| Compound | Space group | System | Functional | Remark | Result |
|---|---|---|---|---|---|
| SrCdCr2O8 | I-4m2 | - | PBEsol | doubtful | hole mass (harmonic mean over directions) 5.392 m_e |
| PbHg2S2Se | C2 | on the lattice of CdHg2S2Se | r2SCAN+rVV10 | - | hole mass (harmonic mean over directions) 0.447 m_e |
| TaV2Si6 | C222 | +3% biaxial strain in the (001) plane, other dimensions held | vdW-DF3-opt2 | - | density of states within about 0.2 eV of the Fermi level 0.478 states/eV per atom; energy relative to the unstrained cell 29.16 meV/atom; mean in-plane stress, positive in tension 10.78 GPa |
| CaOF | C2/m | - | PBEsol | - | volume 13 Å³ per atom |
| Sc3Au2Zn2In2 | Cm | on the lattice of Sc3Au2Al2Zn2 | HSE06 | - | density of states within about 0.2 eV of the Fermi level 0.280 states/eV per atom |
| HfAuZn4 | P6/mmm | - | PBEsol | - | volume 15 Å³ per atom |
| MgY3Sn2 | P4/mmm | on the lattice of MgY3Ga2 | PET-MAD-S 1.6 (machine-learned potential) | - | elastic constant C11 49.40 GPa; elastic constant C12 84.09 GPa; elastic constant C13 76.35 GPa; elastic constant C33 69.26 GPa; elastic constant C44 44.57 GPa |
| KNaSr2Cl6 | R3 | +2.25% uniaxial strain along [11-20] | LDA | - | theoretical band gap 4.9 eV |